Computed values

pristine Ru(0001), RuO4 adsorbed on a full inhibitor layer of N,N-dimethylaniline (bound by PhNMe2 → C8H10N* + ½ H2; 1.9 per nm²), less one molecule per cell,, 1.57 nm² cell
functional: rev-vdW-DF2//r2SCAN+rVV10
remark: not checked against measurements
molecular adsorption energy (negative if bound): -4.16 eV

methylated amorphous SiO₂ with 2.8 Si-CH₃/nm² and 1.4 OH/nm² (model of SiOCH), (1-ethyl-1,4-cyclohexadiene)(ethylbenzene)ruthenium adsorbed on a full inhibitor layer of bis(dimethylamino)dimethylsilane (bound by SiMe2(NMe2)2 + H* → SiC4H12N* + C2H7N; 0.7 per nm²), 1.45 nm² cell
functional: ωB97M-V//r2SCAN+rVV10
remark: not checked against measurements; one patch of a glass that a learned potential made; the slab may have a lower form
molecular adsorption energy (negative if bound): -0.83 eV

TiN(111) with a full monolayer of O at the next-layer N lattice sites and 1/3 ML H bonded to O, MoO2Cl2 adsorbed, 0.93 nm² cell
functional: r2SCAN+rVV10
remark: not checked against measurements; crowded by its periodic images; the adsorbed molecule is an ion
molecular adsorption energy (negative if bound): -1.23 eV

amorphous Si₃N₄ surface with 4.3 NH₂ nm⁻² and 4.3 NH nm⁻², Mo(CO)6 adsorbed on a full inhibitor layer of benzotriazole (bound by benzotriazole + NH2* → C6H4N3* + NH3; 3.4 per nm²), 1.16 nm² cell
functional: r2SCAN+rVV10
remark: not checked against measurements; one patch of a glass that a learned potential made; the slab has a lower form
molecular adsorption energy (negative if bound): -0.64 eV